{"formula": "zinc-blende aluminum nitride", "case": "neutral N self-interstitial (N(i)), 54-atom cell", "xc": "DFT (PBEsol)", "largest local spin magnetic moment μ_spin [μ_B]": 0.430}
{"formula": "ordered GaSe0.25S0.75", "case": "two-dimensional (2D) nanosheet", "xc": "DFT (PBE)", "E_mix (reference: GaSe and GaS sheets of the same type) [meV atom⁻¹]": 4.394}
{"formula": "GaIn2PAs2 (010) surface", "sg": "Imm2, #44", "case": "8.3 Å film", "xc": "DFT (PBEsol)", "electron affinity (EA) [eV]": 4.09}
{"formula": "ordered MoSe0.5Te1.5", "sg": "Pm, #6", "xc": "PBE+D3(BJ)", "electronic DOS in a window of about ±0.4 eV centered on the Fermi energy [states/eV per atom]": 0.368}
{"formula": "AlSrGe", "case": "slab model of the (11-20) surface, about 11 Å thick (on the ordered crystal's own axes)", "xc": "DFT (PBEsol)", "electronic DOS in a window of about ±0.2 eV centered on the Fermi energy [states/eV per atom]": 0.452}
{"formula": "AgMg (10-10) surface", "sg": "R-3m, #166", "case": "3.4 Å film", "xc": "DFT (PBE)", "remark": "doubtful", "electronic DOS in a window of about ±0.2 eV centered on the Fermi energy [states/eV per atom]": 0.364}
{"formula": "Li3PS2Se2", "sg": "P-421m", "case": "neutral S vacancy, 32-atom cell", "xc": "DFT-LDA", "calculated widest gap in the density of states around E_F [eV]": 1.825, "calculated E_gap (HOMO-LUMO) [eV]": 1.825}
{"formula": "FeCo (001) surface", "sg": "P2/c, #13", "case": "8.0 Å film", "xc": "DFT (PBE)", "magnetic moment [μB per atom]": 2.24}
{"formula": "ordered CdSe0.5Te0.5 (11-20) surface", "sg": "R3m, #160", "case": "4.5 Å film", "xc": "HSE06@PBE", "calculated smallest valence-to-conduction band gap at the same k-point [eV]": 2.667}
{"formula": "WO3", "sg": "P4/nmm", "xc": "DFT (PBEsol)", "a-axis lattice constant [Å]": 5.314, "cell parameter along the c axis [Å]": 3.938, "density ρ [g/cm³]": 6.925, "mean nearest-neighbour (NN) distance of tungsten for a coordination number of 6 [Å]": 1.921, "measured": "a = 5.25, c = 3.915 Å (tetragonal, above 700 °C); WO3 (P21/c): density = 7.1369 g/cm³ (specific gravity)"}
{"formula": "Al8Cr4Th", "sg": "I4/mmm, #139", "case": "substitutional Co impurity at the Cr site (CoCr), 25% Co", "xc": "LAK", "electronic DOS in a window of about ±0.4 eV centered on the Fermi energy [states/eV per atom]": 0.412, "spin polarization near the Fermi level [%]": -9.21, "total magnetization of the cell [μ_B]": 6.584, "largest local spin magnetic moment μ_spin [μ_B]": 2.999}
{"formula": "cadmium chloride (CdCl2)", "sg": "R-3m, #166", "case": "two-dimensional (2D) nanosheet, 5 layers", "xc": "PBE+D3(BJ)", "electron affinity (EA) [eV]": 4.37}
{"formula": "ordered AlP0.25As0.75", "sg": "I-42m, #121", "xc": "MACE-MPA-0 (machine-learned potential)", "bulk modulus K [GPa]": 89}
{"formula": "CrAgSeTe (11-20) surface", "sg": "R3m, #160", "case": "8.6 Å film", "xc": "vdW-DF-cx", "WF [eV]": 5.15}
{"formula": "Pt3CoGe2Si2", "sg": "Pm, #6", "xc": "DFT (PBEsol)", "electronic DOS in a window of about ±0.4 eV centered on the Fermi energy [states/eV per atom]": 0.279}
{"formula": "ordered In0.5Ga0.5P0.5Sb0.5", "sg": "R3m, #160", "xc": "DFT (PBEsol)", "calculated electronic band gap [eV]": 0.00}